compound, space group, case, method, D(E) averaged from about 0.4 eV below to about 0.4 eV above EF [states/eV per atom]
tetragonal Al3InSr2Zn4, No. 115, "neutral vacancy on the aluminum sublattice (4-fold site), cell size N_atoms = 30", HSE03, 0.385
D022 vanadium trialuminide, No. 139, "lanthanum at the vanadium position, on 1 of 9 sublattice sites", DFT-HSE06, 0.215